Calculated properties

| Crystal | Functional | Surface energy [J/m²] | Clearing potential [eV] | Distance to a phase boundary [eV] | Segregation energy [eV] |
|---|---|---|---|---|---|
| germanium in silicon (001) strained by −4% and exposed to bismuth at Δμ = −0.15 eV | r2SCAN | 0.809 | -0.843 | 0.41 | -0.101 |